## (100) tetragonal Fe2Na2OSe2 surface (space group I4/mmm, tetragonal), 8.0 Å film
hybrid DFT (HSE06) results
net spin moment: 1.14 μ_B/atom

## Fe5Co4Pd (space group P4/m), (110) surface, 9.0 Å film
r2SCAN+rVV10 results
net spin moment: 2.31 μ_B/atom

## Mn2Ta2O7 (space group C2/m), (110) surface, 10.5 Å film
hybrid DFT (HSE06) results
remark: not the ground state
net spin moment: 0.91 μ_B/atom

## tetragonal Ni2PdCo3 (space group P4/mmm, tetragonal)
vdW-DF2 results
net spin moment: 1.12 μ_B/atom

## rhombohedral NiCo2Nb (space group R-3m, rhombohedral)
PBEsol+SOC results
net spin moment: 0.12 μ_B/atom

## (10-10) trigonal Mn2TiO6 surface (space group P-31m, trigonal), 16.5 Å film
hybrid DFT (HSE06) results
remark: not the ground state
net spin moment: 0.67 μ_B/atom

## Ni2Co5, (001)-cut slab, about 11 Å thick ({210} on the underlying cubic axes), with Ru for the outermost Co
DFT (PBEsol) results
net spin moment: 1.34 μ_B/atom

## Ba2RuO2Se2 (space group C2/m), (010) surface, 8.0 Å film
HSE12s results
net spin moment: 0.29 μ_B/atom